Computed values

When Ag2SeSrTe [P3m1] is calculated with GGA-PBEsol, the lowest Γ-point phonon frequency excluding acoustic modes (imaginary reported as negative) is 38.42 cm^-1.